In experiments on Gd3Fe5O12 (Ia-3d), the C44 is 74.1 GPa (garnet, 298 K). DFT-PBEsol predicts that Gd3Fe5O12 [Ia-3d] (remark: doubtful: the run may have ended in a false, metastable or unconverged electronic or spin state) has a C44 of 64.33 GPa.
DFT-HSE06 gives HfNb2Si3Ge3 [C2] a ΔEf of -0.5 eV/atom.
rev-vdW-DF2 gives LaHBrI [P-3m1] (on the lattice of YHBrI) a C33 of 57.09 GPa, a C44 of 11.16 GPa and a Voigt-Reuss-Hill Poisson ratio ν_VRH of 0.295.
DFT-r2SCAN predicts that CoAg2CuSn2 [Immm] (remark: not the ground state) has a computed energy gap of 0.0 eV.
DFT-PBEsol gives alpha-cobalt [P63/mmc] (remark: doubtful) an average Fermi velocity of 3.330 10⁵ m/s.
DFT-r2SCAN predicts that Sc3RhGaAl2SnGe [Imm2] has a volume of 18 A^3/atom.
DFT-PBEsol gives Ga5Al3N6As2 [Cm] a computed energy gap of 0.0 eV.
DFT-PBEsol gives K2Se5 [C2/m] a θD^el of 183.7 K.
DFT-PBEsol predicts that TiGeO4 [C2/m] (C2/m order with 75% unlike pairs) has a computed energy gap of 2.9 eV.
DFT-HSE06 predicts that Lu2GeTe [I-42d] has a computed energy gap of 0.9 eV.
DFT-PBEsol gives TiIn2AlO6 [R3] a total magnetic moment per atom of 0.1 μB/atom.
MEAM (force field) gives Cr3FeCo4 [P2/m] a volume of 11 A^3/atom.
MACE-MPA-0 (machine-learned potential) gives LuYO4 [Cm] a volume of 13 A^3/atom.
DFT-PBEsol predicts that IrNi8 [I4/mmm] has a min. optical phonon freq. at Γ (imag. as negative) of 146.9 cm^-1.
DFT-HSE06 predicts that Ba2GaSbO6 [Fm-3m] has a computed energy gap of 2.2 eV.
DFT-r2SCAN gives K2BaIrO5 [Immm] (under 4 GPa) a N(E) within ~0.2 eV of EF of 0.616 states/eV per atom.